Simulation summary

| compound | case | functional | remark | site spin magnetisation (Voronoi-cell integration) [electrons] |
|---|---|---|---|---|
| diamond cubic silicon | Co at a substitutional site (CoSi), charge -2, spin 3/2, about Td symmetry, nucleus: Si with 4 Si at 2.35 to 2.36 Å, 5.94 Å from the atom with the most spin, mean of 12 alike | DD-PBE0 on HSE06 geometries | sensitive to the k-mesh | 0.018 |